At the transition-state theory on optB88-vdW//r2SCAN+rVV10 level, the reaction [C4H10O3Si]H* + Hf(NMe2)4 → [C4H10O3Si]Hf(NMe2)3* + HNMe2 (Hf(NMe2)4 = tetrakis(dimethylamido)hafnium) at a full inhibitor layer of butyltrihydroxysilane (bound by Si(nBu)(OH)3 + NH2* → SiC4H11O3* + NH3; 3.4 per nm²) on a-Si3N4 with 4.3 NH2/nm² and 4.3 NH/nm² (1.16 nm² cell, gas at 10 Pa) (remark: not checked against measurements; its edge-sharing tetrahedra may be unusually reactive; one patch of a glass that a learned potential made; the slab has a lower form; with estimated vibrations) shows an Arrhenius activation energy for reaction from the adsorbed state (250 °C) of 0.61 eV, a base-10 logarithm of the unimolecular rate constant from the adsorbed state in s⁻¹ at 250 °C of 2.5, a common logarithm of the rate coefficient for the reverse process (per second) at 250 °C of 4.2 and a log10 of the fraction of impinging molecules that react at 250 °C of -7.3.
At the r2SCAN+rVV10 level, a parallel-aligned WSe2 bilayer undergoing in-plane interlayer translation from AbA BcB to AbA CaC registry (at +2% biaxial strain, sites lettered from the bottom, anions in capitals) (remark: this method missed its lab check) shows a shear soliton width (Frenkel-Kontorova model) of 4.10 nm.
According to transition-state theory on HSE06-D3(BJ)//r2SCAN+rVV10, the etch step (*C)3SiH + HF(g) + HF(g) → (*C)3SiF + HF(g) + H2(g) (HF replacing H, with a second HF as the proton's relay) on 4H-SiC(0001) with a monolayer of H (one on each outermost Si atom) (0.98 nm² cell) (remark: r2SCAN+rVV10 missed its lab check on barriers; on the hexagonally stacked one of this polytype's two terraces) has a log₁₀[k(25 °C)/s⁻¹] for reaction from the adsorbed complex of -16.1, a log₁₀[k(250 °C)/s⁻¹] for reaction from the adsorbed complex of -4.7 and a log₁₀[k(600 °C)/s⁻¹] for reaction from the adsorbed complex of 1.2.
According to LAK on r2SCAN geometries, an O atom (bonded to 1 In, 1 Ga and 2 Zn; 3.85 Å from the defect) at interstitial H (charge -1; as H on metal; nearest metals Ga at 1.8 Å, Zn at 1.8 Å, Zn at 2.0 Å, Ga at 2.7 Å and In at 3.5 Å) in non-crystalline InGaZnO4 formed by cooling at 270 kelvin per picosecond (remark: such values missed their lab check; a learned potential made the glass; usually not the lowest form at this charge) has a ¹⁷O C_Q of -1.75 MHz.
According to r2SCAN+rVV10//rev-vdW-DF2, CH3CCH2 on Al-terminated γ-TiAl(110) (remark: the same calculation in rev-vdW-DF2 missed its lab check; the slab's lower magnetic state isn't used) has a formation energy ΔEf with respect to gaseous CH4 and H2 of 2.86 eV.
At the r2SCAN+rVV10 level, tetragonal (P42/nmc) Hf0.5Zr0.5O2 with Y on 6.25% of the cation sites, compensating vacancies on 1.56% of the O sites and uncompensated vacancies on 3.12% of the O sites (stress-free, one quasi-random Hf15Zr15Y2O61 cell) (remark: not checked against measurements) shows a mean high-frequency relative permittivity of 5.23.
At the HSE06 on r2SCAN geometries level, an In atom (bonded to 5 O; 2.73 Å from the defect) at an O vacancy (charge +2; the missing O was bonded to 3 In; nearest metals In at 2.1 Å, In at 2.2 Å, In at 2.6 Å, In at 2.7 Å and Zn at 3.6 Å) in a-InGaZnO (In:Ga:Zn = 3:1:2) (remark: such values missed their lab check, which had only other elements; a learned potential made the glass) shows a ¹¹⁵In C_Q of 126 MHz.
At the B3LYP-D4/C-PCM level, the second transition state in the aqueous cleavage of the Si-C bond of Si(OH)3-C≡CH (a cluster model of a low-k film, as made or after a plasma) by HF2⁻ (3 further explicit waters, etchant at 1 mol/L, associative path; at this point: Si-C breaks) shows a Si(central)–C(leaving) bond length of 2.647 Å and a magnitude of the imaginary frequency ν‡ of 169 cm^-1.
At the HSE06 level, N on O's site in amorphous In-Ga-Zn oxide (In:Ga:Zn = 4:1:1) (at an O site originally bonded to Ga at 1.98 Å, Zn at 2.05 Å, In at 2.11 Å, In at 2.21 Å) (remark: a learned potential made the glass; not checked against measurements, and a related check on crystals missed; a single hole may be bound too weakly; one site in one model; may include the glass's own relaxation) shows a (0/-1) acceptor level below the conduction band of 1.00 eV and a (0/-1) acceptor level above the valence band of 1.29 eV.
At the PBE0-D3(BJ)//ωB97X-D3(BJ) level, the dissociative attachment process e + TaHCl4 → H + TaCl4⁻ in the gas phase (remark: not checked against measurements; a ground state's spin is unsure) shows a thermochemical threshold at 0 K of 0.60 eV.
According to PBEsol, rutile TiO2 with 1 Bi for Ti and 1 Ta for Ti in 8 formula units (lowest arrangement found, stress-free, space group Cm, the ideal rutile cell's axes a ≤ b) (remark: not checked against measurements; undoped rutile TiO2 comes out much too soft; includes local shifts around the defects) has an average polar displacement of Ti along a of 0.089 Å, a site-averaged Ti polar displacement δb of 0.089 Å and a mean Ti polar displacement ⟨uc⟩ of 0.035 Å.
At the r2SCAN-D4//ωB97X-D3(BJ) level, the S⁻ + OsS2⁺ ion-pair channel of gas-phase OsS3 under electron impact (remark: not checked against measurements) shows a thermochemical threshold at 0 K of 11.54 eV.
According to harmonic transition-state theory on rev-vdW-DF2, Sc(CH3C(CH2)CH3)I2(ad) → ScI2(ad) + CH3C(CH2)CH3(ad) on Al3Sc(111) (Al/Sc termination) (remark: this method missed its lab check on barriers) has a log10(kf/s⁻¹) at 200 °C of 4.5, a log10(kf/s⁻¹) at 300 °C of 5.7, a log10(kf/s⁻¹) at 400 °C of 6.5 and a log10 kb (s⁻¹ per site, unit coverages) at 300 °C of 9.0.
At the RPBE//rev-vdW-DF2 level, Al(CH3)F2* dissociation to Al(CH3)F* + F* at the (110) surface of molybdenum shows an activation energy from the adsorbed reactant of 0.60 eV and an ETS relative to the gas-phase reactant of -0.48 eV.
According to HSE06 on r2SCAN+rVV10 geometries, La,Al-codoped polar orthorhombic (Pca2_1) Hf0.5Zr0.5O2 with La on 6.25% and Al on 6.25% of the cation sites and compensating vacancies on 3.12% of the O sites (stress-free, one quasi-random Hf14Zr14La2Al2O62 cell, lowest unconstrained path found for polarization reversal in 32 formula units) (remark: the polar phase is strongly distorted) has a calculated energy band gap (at the transition state) of 5.16 eV.
At the PW6B95-D3(BJ)//ωB97X-D3(BJ) level, the gas-phase conversion of TaI5 to Ta(NH2NH)I4 via protonolysis by N2H4 with release of HI (remark: the same calculation in ωB97M-V missed its lab check on transition metals' reaction enthalpies) shows an enthalpy change of the reaction at 298 K of -27.4 kJ mol⁻¹.
According to PBE0-D3(BJ)//ωB97X-D3(BJ), gaseous InMe(OSiH3) (name: methyl(siloxo)indium) (remark: not checked against measurements) has a vertical ionization energy of 7.83 eV, an adiabatic ionization energy (AIE) of 6.74 eV, an electron affinity at the fixed neutral geometry of 1.53 eV, an adiabatic electron affinity Eea of 1.94 eV and a first VDE of the corresponding monoanion of 2.25 eV.
According to HSE06 on r2SCAN geometries, an O atom (bonded to 1 In and 3 Zn; 3.11 Å from the defect) at an O vacancy (charge 0; the missing O was bonded to 2 In and 2 Zn; nearest metals Zn at 2.1 Å, In at 2.3 Å, Zn at 2.3 Å, In at 2.5 Å and Zn at 2.9 Å) in a-InGaZnO (In:Ga:Zn = 5:1:6) (remark: such values missed their lab check; a learned potential made the glass; it may ionize in a larger cell) has a ¹⁷O C_Q of 2.00 MHz.
According to RPBE//rev-vdW-DF2, Ni/Si-terminated NiSi(111) with an adlayer of C atoms (1.16 nm² cell) (remark: not checked against measurements; the surface itself rearranges; at best metastable in rev-vdW-DF2) has a mean formation energy per adsorbate at 13.0 per nm², against CH4(g) and H2(g) of 2.73 eV.
At the r2SCAN molecular dynamics level, the recoil ejection of SiH3 from the surface of Si(111), with one H on each top Si atom, then modified (added H: 6.9 per nm²) (kick along the outward normal to the group SiH3 as a whole, which has 1 Si-Si bond to the surface and whose Si lies 0.68 Å below the highest atom, 1.15 nm² cell at 0 K) (remark: not checked against measurements) shows an outward translational energy of desorbed SiH3 (estimated, 3.853 eV recoil) of 0.15 eV and an outward translational energy of desorbed SiH3 (estimated, 4.315 eV recoil) of 0.74 eV.
According to r2SCAN-D4//ωB97X-D3(BJ), the initial complex formed by RhCl(PF3)2 and SiH4 en route to Rh(SiH3)(PF3)2 and HCl via gas-phase silylation (singlet) (remark: not checked against measurements) has an enthalpy change from the free reactants at 298 K of -83.5 kJ mol⁻¹.
At the ωB97M-V//ωB97X-D3(BJ) level, gaseous SnCl2(AsH3) (name: (arsine)dichlorotin) shows a Cl 3p AO contribution to the ionized MO (vertical ionization) of 36 %, a Sn 5s AO contribution to the ionized MO (vertical ionization) of 30 %, a Sn 5p AO contribution to the ionized MO (vertical ionization) of 21 %, an As 4p AO contribution to the ionized MO (vertical ionization) of 7 % and a √⟨r²⟩ of the orbital emptied upon vertical ionization of 2.2 Å.
At the LAK level, Ti2Rh (I4/mmm, #139) (r2SCAN structure) shows a G/A (ballistic) across (001) of 0.387 ×10¹⁵ S/m², a G/A (ballistic) across (100) of 0.573 ×10¹⁵ S/m², a G/A (ballistic) across (110) of 0.497 ×10¹⁵ S/m², a G/A (ballistic) across (101) of 0.553 ×10¹⁵ S/m² and a G/A (ballistic) across (111) of 0.499 ×10¹⁵ S/m².
At the r2SCAN+rVV10//rev-vdW-DF2 level, the reaction 9/2 Mo(s) + CH3CH2OH(g) → 2 Mo2C(s) + 1/2 MoO2(s) + 3 H2(g) (remark: not checked against measurements) shows a ΔE_rxn (electronic) of -1.17 eV, a Gibbs free energy change at 200 °C for gaseous reactants and products each at 1 bar of -2.70 eV, a Gibbs free energy change at 300 °C for gaseous reactants and products each at 1 bar of -2.88 eV and a Gibbs free energy change at 400 °C for gaseous reactants and products each at 1 bar of -3.07 eV.